Simulation summary

[LDA on r²SCAN+rVV10 geometries] isolated slab with 5 metal-atom layers built from bulk P42/nmc ZrO2 in the (101) orientation, indexed on a 3.6 × 3.6 × 5.2 Å cell, with 3 HCl taken up on each face per 45 Å² cell (remark: not checked against measurements): E_surf (mean of both faces, relative to the crystal and free HCl at 0 K) = -0.31 J/m², energy with respect to the bulk monoclinic (P21/c) phase and isolated HCl at 0 K = -33.3 meV per cation, energy of the parent bulk crystal relative to the bulk monoclinic (P21/c) phase = 54.7 meV per cation, mean HCl uptake energy per molecule, relative to the adsorbate-free film (negative if downhill) = -1.628 eV
[LDA on r²SCAN+rVV10 geometries] m-HfO2 (010) slab in vacuum (P21/c, 6 cation layers), with 2 × (O replaced by NH) on each face per 26 Å² cell (remark: not checked against measurements): E_surf (mean of both faces, relative to the crystal and free NH3 and H2O at 0 K) = 2.85 J/m², relative energy ΔE with the bulk m-phase (P21/c) and isolated NH3 and H2O at 0 K as reference states = 780.2 meV per cation, reaction energy relative to the bare film per O replaced by NH, with NH3 consumed and H2O released (negative if favorable) = 0.916 eV
[one-shot HSE06 on r²SCAN+rVV10 orbitals and geometries] a free-standing (111) film of 5 cation layers cut from non-polar orthorhombic (Pbcn) Hf0.5Zr0.5O2, indexed on a 4.9 × 5.7 × 5.2 Å cell, Hf and Zr in alternate planes, with 4 H2O taken up on each face per 48 Å² cell (remark: the same calculation in r2SCAN+rVV10 missed its lab check): E_surf (mean of both faces, relative to the crystal and free H2O at 0 K) = -0.23 J/m², mean H2O uptake energy per molecule, relative to the adsorbate-free film (negative if downhill) = -1.148 eV